Calculated properties

[HSE06] monoclinic ZrO2 (P21/c), Al on Zr's site next to Y on Zr's site, charge -1, spin 1/2, about C1 symmetry, nucleus: Zr with 7 O at 2.03 to 2.35 Å, 2.17 Å from the atom with the most spin (remark: this charge is never the stable one; the isotropic part is numerically unsure by about 3 MHz; the isotropic part lacks core polarization): isotropic ⁹¹Zr hyperfine coupling a = 13.6 MHz
[HSE06] tetragonal zirconium silicate (I41/amd), defect pair of a N atom occupying an O lattice site and a N atom occupying an O lattice site (NO–NO), charge -1, spin 1/2, about C1 symmetry, nucleus: Zr with 2 N at 2.04 to 2.26 Å and 6 O at 2.17 to 2.38 Å, 2.26 Å from the atom with the most spin (remark: this charge is never the stable one; the isotropic part is numerically unsure by about 3 MHz; the isotropic part lacks core polarization): isotropic ⁹¹Zr hyperfine coupling a = 10.3 MHz
[HSE06] HZO (Pc), Mn atom occupying a Hf lattice site (MnHf), polar orthorhombic phase, Hf and Zr in alternate (001) planes, charge -2, spin 5/2, about C1 symmetry, nucleus: Zr with 7 O at 2.06 to 2.26 Å, 3.43 Å from the atom with the most spin (remark: hardly checked against measurements for such a metal; the isotropic part is numerically unsure by about 3 MHz; the isotropic part lacks core polarization): isotropic ⁹¹Zr hyperfine coupling a = -0.28 MHz